(100) surface of Si0.5Ge0.5 in the 2×1 reconstruction with one H at each end of every dimer, etch step (*Si)GeH3 → *SiH + GeH2(g) (GeH2 leaving; once the site has reacted with 2 H2), at the Ge that starts bonded to H at 1.53, H at 1.53, H at 1.54 and Si at 2.39 Å, whose 1.53 Å bond breaks, whose 2.39 Å bond breaks, 1.22 nm² cell / HSE06-D3(BJ)//r2SCAN+rVV10 with a ωB97M-V cluster correction (remark: r2SCAN+rVV10 missed its lab check on barriers; a lower path may exist; one random arrangement of the alloy; the products lie above the transition state; the saddle covers only part of the step) / activation energy: 1.43 eV / maximum energy increase from any state to any later state along the reaction path, counting desorption: 1.90 eV
monoclinic HfO2 in P21/c, Fe migration by the interstitial mechanism, path: the lowest for long-range travel, charge +3 / HSE06 hybrid DFT (remark: a change of spin could lower the barrier; a rival form or path lies close; not checked against measurements) / migration volume (positive if pressure raises the barrier): 7.2 Å^3